Formula, Symmetry, Theory, Re εr at 633 nm wavelength, Imaginary dielectric function ε2(633 nm)
RuV2, I4/mmm, r²SCAN, 12, 36
Zn2Au2Rh, Cmmm, r²SCAN, -10, 15
InPdTm, P-62m, r²SCAN, -1.6, 15
La2YGaC, P4/mmm, r²SCAN, 3.1, 17
InAuPt2Mg2La3, Amm2, r²SCAN, -4.8, 20
CoScGe3, Cmmm, r²SCAN, 11, 21
YCu3Pd4O12, Im-3, r2SCAN+U, 9.9, 10
Zn8Ir3, C2/m, r²SCAN, 0.72, 19